Simulation summary

When an O atom (bonded to 3 In and 1 Ga at 1.90 to 2.43 Å) in amorphous In-Ga oxide (In:Ga = 2:1) (defect-free, quenched sample 1) is calculated with r2SCAN with semicore states (remark: such values missed their lab check; a learned potential made the glass), the nuclear quadrupole coupling constant C_Q of ¹⁷O is -3.10 MHz.
When an O atom (bonded to 1 Ti at 2.08 Å and 3 Hf at 2.19 to 2.25 Å; 2.8 Å from the defect's centre; 2.1 Å into the monoclinic HfO2(010) from the electrode's outer plane) at an O vacancy (2.0 Å into the monoclinic HfO2(010) from the electrode's outer plane) in a stack of monoclinic HfO2(010) sandwiched between TiN(001) electrodes with an excess of 3.7 O atoms/nm² is calculated with r2SCAN ΔSCF (remark: atoms' shifts narrowly missed their lab check; one small model of the interface; includes a wider rearrangement of the stack; atoms move off their sites; the defect has rebonded away from its first site; the oxide's binding energies are probably too high), the O 1s binding energy relative to the Fermi level, calibrated to one measured line is 530.72 eV.
When the reaction AlH(CH3)F* → AlH(CH3)* + F* on Al-terminated γ-TiAl(110) is calculated with r2SCAN+rVV10//rev-vdW-DF2 (remark: this method puts whole depositions too far uphill; the slab's lower magnetic state isn't used), the surface reaction energy ΔE, each adsorbate in its own cell is 0.42 eV.
We ran HSE06 + one-dimensional multiphonon theory on N_i in 4H-silicon carbide (net spin moment: 1 μB for charge 0, 0 μB for charge -1, metastable defect configuration for charge 0) (remark: the carrier changes its orbital on the way; other routes probably dominate; depends on where the coupling is taken; such values missed their lab check badly, and real capture can be far faster) and found that its direct nonradiative multiphonon hole capture cross section at T = 300 K, initial charge state -1 is 1.5e-17 cm², its direct nonradiative multiphonon hole capture cross section at T = 150 K, initial charge state -1 is 2.2e-17 cm², its direct nonradiative multiphonon hole capture cross section at T = 450 K, initial charge state -1 is 1.7e-17 cm², its hole capture coefficient Cp at 300 K by direct multiphonon capture, initial charge state -1 is 1.4e-10 cm³/s and its activation energy of the hole capture cross section near 300 K for charge state -1 is 0.00 eV.
When an isolated pair of neutral Ar and Bi atoms (lowest electronic state found, spin-unrestricted) is calculated with scalar-relativistic r2SCAN, the expectation value of the S² operator with the atoms 0.3 Å apart is 0.76, the expectation value of the S² operator with the atoms 0.35 Å apart is 0.76, the expectation value of the S² operator with the atoms 0.4 Å apart is 0.76, the expectation value of the S² operator with the atoms 0.45 Å apart is 0.76, the expectation value of the S² operator with the atoms 0.5 Å apart is 3.76 and the expectation value of the S² operator with the atoms 0.6 Å apart is 3.76.
When the NbOI2 monolayer (NbOI2 structure type) (at +2% strain along the metal-oxygen chain axis with the other axis held, relaxed from a polar start) is calculated with GGA-PBEsol (remark: not checked against measurements), the lattice constant along the metal-oxygen chain axis is 3.937 Å, the lattice constant along the halogen-bridged axis is 7.466 Å, the separation of the two outermost atomic planes is 4.54 Å, the metal dimerization (long minus short metal-metal distance across the halogen bridges) is 1.236 Å, the in-plane polarization P_2D is 151 pC/m and the cation effective charge over the full polar displacement is 9.5 e.
We ran optB88-vdW//rev-vdW-DF2 on an overlayer of OH on Si-terminated C54-phase TiSi2(111) (supercell area of 1.36 nm²) (remark: not checked against measurements; the surface itself rearranges) and found that its mean reaction energy per adsorbate for forming the adlayer from H2O(g) and H2(g), at 6.6 nm⁻² is -1.19 eV.
We ran RPBE//r2SCAN+rVV10 on the etch step (*NH)(*O)SiF2 + H2O(g) → (*NH)SiF2(OH) + *OH (H2O breaking the Si-O back bond; once the site has reacted with 1 HF) on amorphous Si2N2O with 1.7 NH2, 3.4 OH and 3.4 NH per nm² (at the Si that starts bonded to F at 1.58, F at 1.60, O at 1.62 and N at 1.68 Å, whose 1.62 Å bond breaks, 1.18 nm² cell) (remark: r2SCAN+rVV10 missed its lab check on barriers; a higher saddle may lie on the way; its edge-sharing tetrahedra may be unusually reactive; one patch of a glass that a learned potential made; one site of one small amorphous model; the surface is metastable, as it has a lower form) and found that its E(TS) − E(adsorbed reactants) is 1.93 eV, its TS energy relative to isolated reactants is 1.74 eV and its activation energy of the reverse reaction is 1.25 eV.
When the gas-phase reaction Ir(EtCp)(CO)2 → Ir(CO)2 + EtCp is calculated with PBE0-D3(BJ), the shortest Ir–C bond distance to the departing ligand in the reactant is 2.237 Å, the maximum Ir-C distance to the leaving ligand in the reactant is 2.295 Å, the summed Wiberg-Mayer bond order to the departing ligand is 1.05, the q_Bader(LG), reactant (LG = leaving group) is -0.15 e and the De (frozen fragment geometries) is 514 kJ mol⁻¹.
When a C atom (in a molecule with no bond to the surface; bonded to 3 H and C; 0.7 Å below the adsorbate-free surface's top heavy atom; one of 2 alike) of intact adsorbed (3-aminopropyl)triethoxysilane on a-SiO2 with OH coverage of 4.1 nm⁻² (coverage 0.69 × 10¹⁴ cm⁻²) is calculated with r2SCAN ΔSCF on r2SCAN+rVV10 geometries (remark: its lab check passed, but had no case like this; one small patch, and a learned potential made the glass; the surface is metastable, as it has a lower form), the C 1s core ionization energy (relative to the vacuum level of the surface with no adsorbate, calibrated using one experimental peak) is 290.19 eV.
We ran rev-vdW-DF2 on the reaction Ru(C6H6)(chd)* + O* → Ru(cyclo[CCHCHCHCHCH])(chd)* + OH* on Ru(0001) precovered with 5.0 O per nm² (1.59 nm² cell, chd: 1,3-cyclohexadiene) (remark: the barrier may be too high, as the path starts above the reactants' lowest state; a lower path, on which other bonds change too, may exist) and found that its length of the breaking C-H bond in the transition state is 1.42 Å, its forming H-O bond distance at the TS is 1.30 Å, its absolute value of the transition-state imaginary frequency, frozen slab is 1482 cm⁻¹, its net Bader charge on the adsorbate in the activated complex is -0.59 e and its ZPE correction to the forward barrier is -0.16 eV.
We ran GGA-PBEsol on Si substituting for Co at the coincidence interface of Si-terminated CoSi2(111) with N-terminated WC-type TaN(0001) (antisite coverage of 1 per 0.86 nm², lattice matching 7:12 (surface cells), θ = 10.9°, ε(TaN) = -2.2%, -2.2%) (remark: not checked against measurements; an idealized interface, with no sites tried inside the TaN; a lower structure may exist; the clean interface may be only metastable) and found that its E_seg at the most stable segregation site, relative to a substitutional site in bulk CoSi2 (negative if bound) is -1.16 eV.
When the gas-phase dissociative electron attachment e⁻ + SiH2(NMe3) → SiH2⁻ + NMe3 is calculated with PBE0-D3(BJ)//ωB97X-D3(BJ) (remark: not checked against measurements), the thermochemical threshold at 0 K is 0.22 eV.
When tetragonal SnO2 (P42/mnm) with 3.12% of the O atoms replaced by Br (1.7×10²¹ cm⁻³) (periodic array of neutral dopants, at the undoped r2SCAN lattice, site symmetry m, no spin-orbit coupling) is calculated with HSE06 on r2SCAN geometries (remark: not checked against measurements; another form is close in energy, and other methods may prefer it), the Fermi energy measured from the bottom of the conduction band in the dopant-free host with as many added electrons and a uniform neutralizing background is 1.672 eV.
We ran one-shot HSE06 on r2SCAN+rVV10 orbitals and geometries on an unsupported (-201) nanosheet of 4 cation layers taken from the θ polymorph of Al2O3 (C2/m) (indexed with a = 11.8 Å, b = 2.9 Å, c = 5.6 Å, no adsorbates) (remark: not checked against measurements; the film left that phase as it relaxed, and what it became depends on the search; the k-mesh can miss a band edge) and found that its ionisation energy (mean of both faces) is 8.82 eV, its mean of the top- and bottom-surface EAs is 2.76 eV and its calculated bandgap (counting any surface states) is 6.1 eV.
When BaPd2Sb2 (I4/mmm) (r2SCAN structure) is calculated with HSE06 + Boltzmann transport with a constant relaxation time (remark: the same calculation in r2SCAN missed its lab check on Hall coefficients for a constant mean free path; without dispersion, so weakly bound layers or chains may lie too far apart), the weak-field ordinary Hall coefficient at 295 K with the magnetic field along the a axis is 2.44 ×10⁻¹⁰ m³/C, the RH (ordinary, B → 0, B ∥ c, T = 295 K, negative if electron-like) is -0.605 ×10⁻¹⁰ m³/C and the ordinary RH at 295 K (low-field limit, directional average, negative if electron-like) is 1.43 ×10⁻¹⁰ m³/C.